{"compound": "(111)-oriented Heusler MgNi2In surface", "system": "no spin", "method": "r²SCAN", "E_surf [J/m2]": 1.51}
{"compound": "WMo3Se8", "space_group": "P-6m2, No. 187", "method": "HSE06", "calculated bandgap [eV]": 1.38}